DFT results

gaseous Bi(SH), name: (sulfanyl)bismuth
functional: ωB97X-D3(BJ)
internuclear separation R(Bi–S): 2.477 angstrom